Calculated properties

Crystal	Case	Functional	Distance from the F atom to its nearest neighbour, Zn (charge +1) [Å]	Displacement of the F atom from the lattice site (charge +1) [Å]
ZnSe	F-on-Se substitution	r2SCAN	2.02	0.64